Calculated properties

formula & method & remark & energy change on exchange with a surface atom [eV] \\
\hline
lone Mo adatom on the Ga-alloyed Cu(100) surface, with Ga in 25% of top-layer sites & r2SCAN+rVV10 & the adatom is metastable, as it's lower once it enters or rearranges the surface; the added element's arrangement is assumed & -0.784 \\
isolated Co adatom on one Ag layer pseudomorphic with Mo(110) & r2SCAN+rVV10 & the clean slab's structure differs between functionals; the added element's arrangement is assumed & -1.310 \\
individual Si atom on the (111) surface of Ag & r2SCAN+rVV10 & - & -0.064 \\
individual Mo atom on the (0001) surface of Ti & PBEsol & the program warned about an electronic state; functionals disagree on its spin & -1.036 \\
lone Cu adatom on the Pb-alloyed Co(0001) surface, with Pb in 25% of top-layer sites & RPBE & the added element's arrangement is assumed & -0.577 \\
a single Cu adatom on Rh(110) & PBEsol & - & 0.479 \\
lone Mo adatom on the Pb-alloyed W(110) surface, with Pb in 25% of top-layer sites & r2SCAN+rVV10 & the adatom is metastable, as it's lower once it enters or rearranges the surface; the added element's arrangement is assumed & -2.361 \\
single iridium adatom on iridium (111) with germanium on a quarter of the top-layer lattice sites & r2SCAN+rVV10 & the adatom is metastable, as it's lower once it enters or rearranges the surface; the adatom is partly embedded, or the surface buckles under it; the added element's arrangement is assumed & -2.245 \\